Simulation summary

Calculations on the band of the Si-O stretch of O bonded to Hf and Si (mixed with the Hf-O stretch of O bonded to Hf and Si; one mode per cell) at the reacting site before the step O-HfCl3* + H2S → O-HfCl2(SH)* + HCl (earlier: HfCl4 binds at O-H and loses Cl as HCl) on α-cristobalite SiO2(101) with 4.9 single silanols per nm² (1.6 nm² cell) with GGA-PBEsol (remark: not checked against measurements) yield an IR intensity per cell with the field normal to the surface of 330 km/mol.

With r2SCAN+rVV10, we obtain for the band of the rock of SiH2 bonded to two Ge (one mode per cell) at the reacting site after the step SiH2(g) → SiH2* (at neighbouring atoms of two dimers in one row (bare Ge and bare Ge)) on Si(001)-2×1 surface without adsorbates (cell covering 2.4 square nanometres) (remark: not checked against measurements; this method's intensities are noisy on Si and Ge, and weak ones by twofold or more; the product may have lower forms) an IR intensity per cell with the field normal to the surface of 0.8 km/mol.